Task: estimate the r2SCAN+rVV10 shifted to the HSE06 gap result for Cd2BiNaCl8 (space group P2/m).
Answer: threshold energy for direct absorption of 1 per micrometer 4.18 eV, computed E_onset − Eg 0.18 eV, threshold energy for direct absorption of 10 per micrometer 4.27 eV, α at 589 nm (direct transitions only) 0.00 per μm and ideal solar conversion efficiency of a 0.5 micron thick PV cell without phonon-assisted absorption 0.0 %

Task: estimate the r2SCAN shifted to the HSE06 gap result for 4H-AlN (space group P6_3mc).
Answer: threshold energy for direct absorption of 1 per micrometer 5.64 eV, computed E_onset − Eg 0.33 eV, threshold energy for direct absorption of 10 per micrometer 6.37 eV, α at 589 nm (direct transitions only) 0.00 per μm and ideal solar conversion efficiency of a 0.5 micron thick PV cell without phonon-assisted absorption 0.0 %

Q: What does r2SCAN shifted to the HSE06 gap give for Ca10P6O24Se (space group P-3)?
A: The threshold energy for direct absorption of 1 per micrometer is 5.62 eV, the computed E_onset − Eg is 0.65 eV, the threshold energy for direct absorption of 10 per micrometer is 5.73 eV, the α at 589 nm (direct transitions only) is 0.00 per μm and the ideal solar conversion efficiency of a 0.5 micron thick PV cell without phonon-assisted absorption is 0.0 %.

Q: What does r2SCAN shifted to the HSE06 gap give for TaNa2KO4 (space group I-42m)?
A: The threshold energy for direct absorption of 1 per micrometer is 6.50 eV, the computed E_onset − Eg is 0.82 eV, the threshold energy for direct absorption of 10 per micrometer is 7.22 eV, the α at 589 nm (direct transitions only) is 0.00 per μm and the ideal solar conversion efficiency of a 0.5 micron thick PV cell without phonon-assisted absorption is 0.0 %.

Task: estimate the r2SCAN shifted to the HSE06 gap result for BaBF5 (space group Amm2).
Answer: threshold energy for direct absorption of 1 per micrometer 9.59 eV, computed E_onset − Eg 0.26 eV, threshold energy for direct absorption of 10 per micrometer 10.37 eV, α at 589 nm (direct transitions only) 0.00 per μm and ideal solar conversion efficiency of a 0.5 micron thick PV cell without phonon-assisted absorption 0.0 %

Q: What does r2SCAN+rVV10 shifted to the HSE06 gap give for C26H22CuN4O10 (space group P-1)?
A: The threshold energy for direct absorption of 1 per micrometer is 4.52 eV, the computed E_onset − Eg is 1.32 eV, the threshold energy for direct absorption of 10 per micrometer is 5.07 eV, the α at 589 nm (direct transitions only) is 0.00 per μm and the ideal solar conversion efficiency of a 0.5 micron thick PV cell without phonon-assisted absorption is 0.6 %.

Task: estimate the r2SCAN+U+rVV10 shifted to the HSE06 gap result for MnK2I2Br2 (space group C2/m).
Answer: threshold energy for direct absorption of 1 per micrometer 4.56 eV, computed E_onset − Eg 0.39 eV, threshold energy for direct absorption of 10 per micrometer 4.86 eV, α at 589 nm (direct transitions only) 0.00 per μm and ideal solar conversion efficiency of a 0.5 micron thick PV cell without phonon-assisted absorption 0.0 %

Q: What does r2SCAN+rVV10 shifted to the HSE06 gap give for C12H8MnN2O4 (space group C2/c)?
A: The threshold energy for direct absorption of 1 per micrometer is 3.43 eV, the computed E_onset − Eg is 0.21 eV, the threshold energy for direct absorption of 10 per micrometer is 5.51 eV, the α at 589 nm (direct transitions only) is 0.00 per μm and the ideal solar conversion efficiency of a 0.5 micron thick PV cell without phonon-assisted absorption is 1.6 %.

Q: What does r2SCAN+U shifted to the HSE06 gap give for CaCrAmO4 (space group P-1)?
A: The threshold energy for direct absorption of 1 per micrometer is 3.01 eV, the computed E_onset − Eg is 0.00 eV, the threshold energy for direct absorption of 10 per micrometer is 3.10 eV, the α at 589 nm (direct transitions only) is 0.00 per μm and the ideal solar conversion efficiency of a 0.5 micron thick PV cell without phonon-assisted absorption is 4.4 %.

Q: What does r2SCAN+U+rVV10 shifted to the HSE06 gap give for TlCaMnCl5 (space group C2/c)?
A: The threshold energy for direct absorption of 1 per micrometer is 5.42 eV, the computed E_onset − Eg is 0.03 eV, the threshold energy for direct absorption of 10 per micrometer is 5.78 eV, the α at 589 nm (direct transitions only) is 0.00 per μm and the ideal solar conversion efficiency of a 0.5 micron thick PV cell without phonon-assisted absorption is 0.0 %.

Task: estimate the r2SCAN shifted to the HSE06 gap result for Cs2HAsO4·2H2O (space group P2_1/c).
Answer: threshold energy for direct absorption of 1 per micrometer 6.66 eV, computed E_onset − Eg 0.59 eV, threshold energy for direct absorption of 10 per micrometer 7.20 eV, α at 589 nm (direct transitions only) 0.00 per μm and ideal solar conversion efficiency of a 0.5 micron thick PV cell without phonon-assisted absorption 0.0 %

Q: What does r2SCAN+U shifted to the HSE06 gap give for Cs2Fe(SO4)2·2H2O (space group P-1)?
A: The threshold energy for direct absorption of 1 per micrometer is 5.69 eV, the computed E_onset − Eg is 1.33 eV, the threshold energy for direct absorption of 10 per micrometer is 6.23 eV, the α at 589 nm (direct transitions only) is 0.00 per μm and the ideal solar conversion efficiency of a 0.5 micron thick PV cell without phonon-assisted absorption is 0.0 %.

Task: estimate the r2SCAN+rVV10 shifted to the HSE06 gap result for CaTl2Cl3F (space group Immm).
Answer: threshold energy for direct absorption of 1 per micrometer 4.04 eV, computed E_onset − Eg 0.08 eV, threshold energy for direct absorption of 10 per micrometer 4.96 eV, α at 589 nm (direct transitions only) 0.00 per μm and ideal solar conversion efficiency of a 0.5 micron thick PV cell without phonon-assisted absorption 0.0 %

Q: What does r2SCAN+rVV10 shifted to the HSE06 gap give for C12H18 (space group R-3)?
A: The threshold energy for direct absorption of 1 per micrometer is 4.97 eV, the computed E_onset − Eg is 0.03 eV, the threshold energy for direct absorption of 10 per micrometer is 5.02 eV, the α at 589 nm (direct transitions only) is 0.00 per μm and the ideal solar conversion efficiency of a 0.5 micron thick PV cell without phonon-assisted absorption is 0.0 %.

Q: What does r2SCAN shifted to the HSE06 gap give for FrHS2O6F2 (space group C2/c)?
A: The threshold energy for direct absorption of 1 per micrometer is 8.72 eV, the computed E_onset − Eg is 1.15 eV, the threshold energy for direct absorption of 10 per micrometer is 9.79 eV, the α at 589 nm (direct transitions only) is 0.00 per μm and the ideal solar conversion efficiency of a 0.5 micron thick PV cell without phonon-assisted absorption is 0.0 %.

Task: estimate the r2SCAN+rVV10 shifted to the HSE06 gap result for Cs5Br4Cl (space group I4/mmm).
Answer: threshold energy for direct absorption of 1 per micrometer 5.64 eV, computed E_onset − Eg 0.06 eV, threshold energy for direct absorption of 10 per micrometer 6.16 eV, α at 589 nm (direct transitions only) 0.00 per μm and ideal solar conversion efficiency of a 0.5 micron thick PV cell without phonon-assisted absorption 0.0 %